Simulation summary

CdCl2-type nickel iodide [R-3m, No. 166], ultrathin sheet, layer count 2 by PBE+D3(BJ) (remark: not the ground state) -> energy of cleavage 0.29 J m⁻²
InGaO3 [P63/mmc, No. 194], neutral In_Ga center, pure-element reservoirs, 30-atom supercell by SevenNet-0 (machine-learned potential) -> formation energy E_f 1.06 eV